Simulation summary

compound & symmetry & case & functional & remark & formation energy from the elements [eV/atom] & experimental value \\
\hline
In2PSb & P3m1 & - & PET-OMAD-S (machine-learned potential) & - & -0.09 & - \\
Nb3AsP2 & Cm & Cm order with 25% unlike pairs & DFT (PBE) & - & -0.91 & - \\
In2GaSe3 & Immm & - & DFT (PBE) & - & -0.41 & - \\
In$_3$Ag$_5$O$_4$ & C2/m, monoclinic & - & SevenNet-0 (machine-learned potential) & - & -0.30 & - \\
W$_2$SSe$_3$ & P3m1, trigonal & - & rev-vdW-DF2 & doubtful: it includes the strain energy of another functional's geometry & -0.64 & - \\
Sn$_2$SiGeS$_8$ & Pmmm, orthorhombic & - & MACE-MPA-0 (machine-learned potential) & - & -0.12 & - \\
In$_2$Ga$_2$Al$_3$P$_7$ & I-4m2, tetragonal & - & SevenNet-l3i5 (machine-learned potential) & - & -0.46 & - \\
Ru$_8$GeSi$_7$ & R3, rhombohedral & - & vdW-DF-cx & doubtful: it includes the strain energy of another functional's geometry & -0.57 & - \\
ScAl2As3 & P-6m2 & - & DFT (r2SCAN) & doubtful: it includes the strain energy of another functional's geometry & -0.67 & - \\
ZrPtS$_4$ & P2/m, monoclinic & - & PET-MAD-S 1.6+D3(BJ) (machine-learned potential) & - & -1.11 & - \\
Sr2BiNbO6 & Pmm2 & - & AM05 & doubtful: it includes the strain energy of another functional's geometry & -2.32 & - \\
HfTiGe$_2$ & Amm2, orthorhombic & - & DFT (PBEsol) & - & -0.53 & - \\
silicon carbide & P3m1, trigonal & - & DFT (PBEsol) & - & -0.27 & SiC (3C, F-43m): formation enthalpy -62.7 kJ/mol (298 K) \\
ZnGeCrO4 & Pnma & - & PBE+U & - & -1.93 & - \\
HgZnS$_2$ & P3m1, trigonal & - & DFT (PBEsol) & - & -0.48 & - \\
SbVBi2I2 & P-6m2 & - & DFT (PBE) & doubtful: it includes the strain energy of another functional's geometry & 0.24 & - \\
Ta$_2$Nb$_3$C$_2$N$_3$ & Amm2, orthorhombic & - & PET-MAD-S 1.6 (machine-learned potential) & - & -1.01 & - \\
MgS$_2$ & R-3m, rhombohedral & initial structure: R-3m & DFT (PBE) & - & -0.84 & - \\
RuCo3Si8 & Cmmm & - & DFT (PBE) & - & -0.40 & - \\
Sb$_2$Ti$_2$V$_2$O$_{11}$ & C2/m, monoclinic & - & PBE+U & - & -2.55 & - \\
SbBN$_2$ & P-3m1, trigonal & - & optB88-vdW & doubtful: it includes the strain energy of another functional's geometry & 0.41 & - \\
Pt$_2$SSe$_3$ & P-1, triclinic & - & PBE+D3(BJ) & - & -0.39 & - \\
Ga$_2$ScInN$_4$ & P2/m, monoclinic & - & DFT (PBEsol) & - & -0.53 & - \\
SnGe$_2$Si$_3$N$_8$ & Pm, monoclinic & - & SevenNet-0 (machine-learned potential) & - & -0.52 & - \\